First-principles data

## Cr4Zn2CS (P-3m1, No. 164)
r²SCAN results
remark: not the ground state; doubtful: it relaxed to a cell whose proportions differ from the given one's by over 8%
mean density of states in a window of roughly ±0.2 eV centred on EF: 0.551 states/eV per atom
DOS spin polarization near EF: 17.32 %
modulus of rigidity (Hill average): 65.21 GPa
Young's modulus E in the Hill approximation: 158.0 GPa
C11: 179.1 GPa
C12: 55.10 GPa

## CuCo3Al2 (P4/mmm, No. 123)
DFT-LDA results
formation energy from the elements: -0.33 eV atom⁻¹

## Y2Ni6AlTl3 (C2/m)
r²SCAN results
mean atomic volume: 17.0 A^3/atom

## ordered RhSbSe0.25S0.75 (R3, No. 146), +1.5% isotropic strain within the (0001) plane
GGA-PBEsol results
hole effective mass mh* harmonically averaged over directions: 0.377 m0
strain-induced change in total energy: 6.011 meV/atom
mean in-plane stress σ∥ (positive = tensile): 3.517 GPa

## Pt16BiSb (C2/m, No. 12)
GGA-PBEsol results
elastic-constant Debye temperature TD: 214.7 K

## Zr2V2CN3 (Cmmm, No. 65)
MACE-MPA-0 (machine-learned potential) results
mean atomic volume: 10.8 A^3/atom

## Bi2Ge2O7 (C2/m, No. 12)
HSE results
theoretical lowest direct bandgap: 3.172 eV
median of the optical transition energies: 8.217 eV

## TaCo2Al5 (I4/mmm, No. 139)
GGA-PBEsol results
theoretical Eg: 0.00 eV

## SrCuSeF (P4/nmm, No. 129)
r²SCAN results
bulk modulus K: 67 GPa

## C2H6Se6 (P2_1/c, No. 14), [010] axis strained by -1.5%, remaining dimensions unchanged
HSE06+D3 results
theoretical lowest direct bandgap: 1.372 eV
hole effective mass mh* harmonically averaged over directions: 2.709 m0
strain-induced change in total energy: 0.172 meV/atom
σ_uniaxial (tensile > 0): -0.113 GPa

## Ru7Mn3 (P3m1, No. 156)
r²SCAN results
mean density of states in a window of roughly ±0.2 eV centred on EF: 0.966 states/eV per atom

## Re3Se2Te4 (P3m1, No. 156)
DFT-LDA results
remark: doubtful: it includes the strain energy of another functional's geometry
formation energy from the elements: 0.13 eV atom⁻¹